DFT-r2SCAN gives Y6Ag5Zn (Cmmm) a plasma frequency of 3.83 eV, a rms Fermi velocity of 4.85 ×10⁵ m/s, a resistivity times mean free path of 17.2 ×10⁻¹⁶ Ω m², a lowest plasma frequency of 3.74 eV, a highest plasma frequency of 3.91 eV and a resistivity times mean free path along best axis of 16.6 ×10⁻¹⁶ Ω m².
DFT-r2SCAN predicts that Y2HfRh5Ga2 (P4/mbm) has a plasma frequency of 3.76 eV, a rms Fermi velocity of 5.16 ×10⁵ m/s, a resistivity times mean free path of 18.8 ×10⁻¹⁶ Ω m², a lowest plasma frequency of 2.24 eV, a highest plasma frequency of 5.69 eV and a resistivity times mean free path along best axis of 8.41 ×10⁻¹⁶ Ω m².
DFT-r2SCAN predicts that Sr2Pd4As3P (P-4m2) has a plasma frequency of 3.90 eV, a rms Fermi velocity of 4.79 ×10⁵ m/s, a resistivity times mean free path of 18.0 ×10⁻¹⁶ Ω m², a lowest plasma frequency of 2.20 eV, a highest plasma frequency of 4.52 eV and a resistivity times mean free path along best axis of 13.7 ×10⁻¹⁶ Ω m².
DFT-r2SCAN gives Cu4AgSb (F-43m) a plasma frequency of 4.40 eV, a rms Fermi velocity of 8.89 ×10⁵ m/s and a resistivity times mean free path of 23.1 ×10⁻¹⁶ Ω m².
DFT-r2SCAN predicts that TaNiB (Cmcm) has a plasma frequency of 3.59 eV, a rms Fermi velocity of 4.05 ×10⁵ m/s, a resistivity times mean free path of 16.7 ×10⁻¹⁶ Ω m², a lowest plasma frequency of 2.09 eV, a highest plasma frequency of 4.32 eV and a resistivity times mean free path along best axis of 11.2 ×10⁻¹⁶ Ω m².
DFT-r2SCAN gives Ba2AgSi3 (Fmmm) a plasma frequency of 0.99 eV, a rms Fermi velocity of 2.34 ×10⁵ m/s, a resistivity times mean free path of 137 ×10⁻¹⁶ Ω m², a lowest plasma frequency of 0.81 eV, a highest plasma frequency of 1.26 eV and a resistivity times mean free path along best axis of 92.0 ×10⁻¹⁶ Ω m².
DFT-r2SCAN predicts that Ta2VRh9 (P4/mmm) has a plasma frequency of 5.07 eV, a rms Fermi velocity of 5.36 ×10⁵ m/s, a resistivity times mean free path of 10.9 ×10⁻¹⁶ Ω m², a lowest plasma frequency of 4.67 eV, a highest plasma frequency of 5.26 eV and a resistivity times mean free path along best axis of 10.1 ×10⁻¹⁶ Ω m².
DFT-r2SCAN gives Sr2Pd6InP (Pmmn) a plasma frequency of 2.50 eV, a rms Fermi velocity of 3.53 ×10⁵ m/s, a resistivity times mean free path of 30.4 ×10⁻¹⁶ Ω m², a lowest plasma frequency of 2.42 eV, a highest plasma frequency of 2.61 eV and a resistivity times mean free path along best axis of 30.2 ×10⁻¹⁶ Ω m².